non-crystalline GeSe, reaction Ge-Se + H2 → Ge-H + H-Se of one molecule with one Ge-Se bond, once reacted, at one 2.4-Å bond, selected as giving a low product energy, whose attacked Ge carries 4 Se and whose leaving Se carries 2 Ge set at 94° to the bond by r²SCAN+rVV10 (remark: a learned potential made the glass) → Ge(attacked)–Se(leaving) distance 3.80 Å, distance between the attacked Ge and the attacking H of the molecule 1.53 Å, distance between the attacking H of the molecule and the transferred H 3.44 Å, leaving Se–transferred H separation 1.50 Å